Interstitial H in Zn2Si2As3P [C2] was studied in r²SCAN with HSE06 band edges, where its E(+1/-1) - E_VBM equals 0.94 eV and its E_CBM - E(+1/-1) equals 0.85 eV.